Simulation summary

At the ωB97M-V//ωB97X-D3(BJ) level, the gas-phase ion-pair formation e⁻ + AlMe(NiPr2) → Al(NiPr2)⁺ + CH3⁻ + e⁻ (remark: not checked against measurements) shows a 0 K thermochemical threshold energy of 8.93 eV.
At the ωB97M-V//ωB97X-D3(BJ) level, the gas-phase dissociative ionization e⁻ + Si(OMe)2 → Si(OMe) + OCH3⁺ (rearranged) + 2 e⁻ (remark: not checked against measurements) shows a 0 K thermochemical threshold energy of 11.98 eV.
At the CCSD(T)//ωB97X-D3(BJ) level, the gas-phase dissociative ionization e⁻ + PH2(NEt2) → PH2 + NEt2⁺ (rearranged) + 2 e⁻ (remark: not checked against measurements) shows a 0 K thermochemical threshold energy of 7.87 eV.
According to r²SCAN-D4//ωB97X-D3(BJ), the gas-phase dissociative ionization e⁻ + Ti(vinyl)(OMe)3 → Ti(OMe)3⁺ + C2H3 + 2 e⁻ (remark: not checked against measurements) has a 0 K thermochemical threshold energy of 9.18 eV.
According to B2GP-PLYP-D3(BJ)//ωB97X-D3(BJ), the electron-induced dipolar dissociation of gaseous SnF3(NH2) into F⁻ and SnF2(NH2)⁺ (remark: not checked against measurements; a structure keeps a stray imaginary mode) has a 0 K thermochemical threshold energy of 10.05 eV.
According to ωB97M-V//ωB97X-D3(BJ), the gas-phase dissociative electron attachment e⁻ + ZnEtF → ZnEt + F⁻ (remark: not checked against measurements) has a 0 K thermochemical threshold energy of 2.15 eV.
According to B2GP-PLYP-D3(BJ)//ωB97X-D3(BJ), the gas-phase dissociative electron attachment e⁻ + CoCp(CO)(PH3) → Co(CO)(PH3) + Cp⁻ (remark: not checked against measurements; spin-contaminated) has a 0 K thermochemical threshold energy of 1.89 eV.
At the B2GP-PLYP-D3(BJ)//ωB97X-D3(BJ) level, the gas-phase dissociative ionization e⁻ + BeMe → Be + CH3⁺ + 2 e⁻ (remark: not checked against measurements) shows a 0 K thermochemical threshold energy of 12.01 eV.
According to B2GP-PLYP-D3(BJ)//ωB97X-D3(BJ), the gas-phase dissociative ionization e⁻ + HOCH2CH2OH → HOCHCH2OH⁺ + H + 2 e⁻ (parent molecule: ethylene glycol) (remark: this method's mean absolute error is over its lab check's limit) has a 0 K thermochemical threshold energy of 10.53 eV.
At the r²SCAN-D4//ωB97X-D3(BJ) level, the gas-phase dissociative ionization e⁻ + GeHMe2Cl → GeHMeCl⁺ + CH3 + 2 e⁻ (remark: not checked against measurements) shows a 0 K thermochemical threshold energy of 10.63 eV.
According to ωB97M-V//ωB97X-D3(BJ), the gas-phase ion-pair formation e⁻ + WH2F3 → WH2F2⁺ + F⁻ + e⁻ (remark: not checked against measurements) has a 0 K thermochemical threshold energy of 9.69 eV.
At the PBE0-D3(BJ)//ωB97X-D3(BJ) level, the gas-phase dissociative ionization e⁻ + Si(CH2tBu)Cl3 → SiCl3⁺ + CH2tBu + 2 e⁻ (remark: not checked against measurements) shows a 0 K thermochemical threshold energy of 11.65 eV.
According to CCSD(T)//ωB97X-D3(BJ), the gas-phase dissociative electron attachment e⁻ + toluene → Ph⁻ + CH3 (remark: not checked against measurements) has a 0 K thermochemical threshold energy of 3.26 eV.
According to PBE0-D3(BJ)//ωB97X-D3(BJ), the gas-phase dissociative ionization e⁻ + MoO2(OMe)2 → MoO(OMe)2⁺ + O + 2 e⁻ (remark: not checked against measurements) has a 0 K thermochemical threshold energy of 13.59 eV.
According to r²SCAN-D4//ωB97X-D3(BJ), the gas-phase dissociative electron attachment e⁻ + Zr(vinyl)(OMe)3 → Zr(OMe)3⁻ + C2H3 (remark: not checked against measurements) has a 0 K thermochemical threshold energy of 3.01 eV.
According to B2GP-PLYP-D3(BJ)//ωB97X-D3(BJ), the gas-phase dissociative ionization e⁻ + NHtBu → NtBu⁺ (rearranged) + H + 2 e⁻ (parent molecule: tert-butylaminyl radical) (remark: not checked against measurements) has a 0 K thermochemical threshold energy of 9.58 eV.